First-principles data

formula	symmetry	system	method	VBM depth below vacuum [eV]
ditantalum pentoxide (0 2 1)	Pbam, No. 55	terminated by O over TaO, from the bulk band edges	HSE06	10.00